Sb₂ScAlO₆ (R3m)
functional: DFT (LDA)
remark: doubtful: it includes the strain energy of another functional's geometry
energy of mixing from SbAlO3 and SbScO3 in the R3m structure: 10.21 meV/atom